C12H16AuNS (space group P-1, #2); r²SCAN+rVV10; elastic constant (C44) 3.1 GPa; elastic constant (C55) 9.4 GPa; elastic constant (C66) 6.7 GPa; elastic constant (C14) -1.1 GPa; elastic constant (C15) 0.9 GPa; elastic constant (C16) -1.6 GPa